Simulation summary

Ti2Nb2CN3 (space group P4mm); PET-OMat-S (machine-learned potential); lowest optical phonon at the zone centre (negative if imaginary) 129.7 cm⁻¹
Al3RhIr2 (space group No. 123), neutral Rh vacancy (V_Rh), 24-atom cell; r²SCAN; mean outward shift of the defect site's first shell of neighbours -0.066 Å; largest shift of a host atom 0.066 Å